HSEsol+SOC predicts that HgCdSTe (Pm) has a calculated maximum bandgap in the neighbourhood of the Fermi energy of 0.265 eV and a calculated E_gap (HOMO-LUMO) of 0.265 eV.
MS1 gives a neutral Al antisite on the Ga site (Al(Ga)) in AlGaSSe₂ (Cc) (30-atom supercell) a calculated maximum bandgap in the neighbourhood of the Fermi energy of 2.850 eV and a calculated E_gap (HOMO-LUMO) of 2.850 eV.